tetragonal Cd2SiGeP4 (space group #82)
functional: PBEsol
hole mass (harmonic mean over directions): 0.232 m_e
shear modulus (Hill average): 38.81 GPa
Young's modulus (Hill average): 100.0 GPa
highest zone-centre vibration of the computed cell: 460.2 cm⁻¹
energy of mixing from CdSiP2 and CdGeP2 in the I-42d structure: -0.047 meV/atom
Poisson's ratio (Hill average): 0.288

trigonal AuInBi (space group #156), Zn-for-In substitution (site 1 of 3), 1 in 12
functional: r2SCAN
density of states within about 0.4 eV of the Fermi level: 0.377 states/eV per atom